compound, space group, measured, functional, remark, formation energy [eV per atom]
Y2Zn3Al, Cm, -, HSE06, -, -0.48
TlCu3SeS, "C2/m, no. 12", -, PET-OMat-S (machine-learned potential), -, -0.21
HfTa2Mo3C6, "P4/mmm, no. 123", -, r²SCAN, -, -0.38
YIn2AlN4, "Pmm2, no. 25", -, HSE06, -, -0.65
YNbN2, R-3m, -, PET-OMAD-S (machine-learned potential), -, -1.60
half-Heusler TiPtSn, -, -, LAK, -, -0.88
Zr2SnPtSe8, "P3m1, no. 156", -, LDA, doubtful: it includes the strain energy of another functional's geometry, -0.85
zinc-blende BP, -, "formation enthalpy -29 kcal/mol (cubic, 295 K, from violet phosphorus)", PET-OMat-S (machine-learned potential), -, -0.42
Ti2MoAl, "P4_2/mmc, no. 131", -, r²SCAN, -, -0.22
MgCdSnS3, "P3m1, no. 156", -, PET-OMat-S (machine-learned potential), -, -0.75
InAu2Sb, Pmmm, -, SevenNet-l3i5 (machine-learned potential), -, -0.12
Ag2SbAlTe4, I-4, -, r²SCAN+D3(BJ)-ATM, doubtful: it includes the strain energy of another functional's geometry, -0.15
Zr2CuH2, "I4/mmm, no. 139", -, r²SCAN, -, -0.40
In2GaTe2Se, "P-3m1, no. 164", -, SevenNet-0 (machine-learned potential), -, -0.32
CuNiCrS4, "I222, no. 23", -, r²SCAN, doubtful: it includes the strain energy of another functional's geometry, -0.49
CsRb2WO3F3, "R3, no. 146", -, mBEEF, -, -2.75
LaIr3Pt2, "P6/mmm, no. 191", -, MS-PBEl, -, -0.50
PbSn4O9, "C2, no. 5", -, LDA, doubtful: it includes the strain energy of another functional's geometry, -1.79
InGa5Sb6, "Pmm2, no. 25", -, GGA-PBEsol, -, -0.10
Sc2Fe3Ir, "R-3m, no. 166", -, mBEEF, doubtful: it includes the strain energy of another functional's geometry, -0.48
MgGaAlSe2Te2, "C2, no. 5", -, LDA, -, -0.67
InAsO4, "I4_1/amd, no. 141", "InAsO4 (phase not stated): formation enthalpy -233.8 kcal/mol, or -1.69 eV/atom (298 K)", MS2, -, -1.52
Li2InGaSe4, I-4, -, HSE06, -, -1.03
Sr2AgAl, P4/mmm, -, MS2, -, -0.12